Calculated properties

According to r2SCAN+rVV10, Cs2LiEuBr6 [Fm-3m] has an incompressibility of 22 GPa.